- GaAlO3 (space group Cm), Ti_{Ga} (4-fold site), substituted fraction x = 1/6: PBEsol (remark: doubtful) highest spin magnetic moment among all atomic sites 0.552 μ_B
- MnCr2O4 (space group I41md): PBEsol highest spin magnetic moment among all atomic sites 4.198 μ_B
- MnNiP2S6 (space group C2): rev-vdW-DF2 highest spin magnetic moment among all atomic sites 4.227 μ_B
- ScVTe10 (space group Amm2), 2D form, 1 layer thick: PBE+D3(BJ) highest spin magnetic moment among all atomic sites 1.080 μ_B